Calculations on Y4AlGaN6 (space group R3) with DFT-PBE yield a hole mass (harmonic mean over directions) of 0.965 m_e.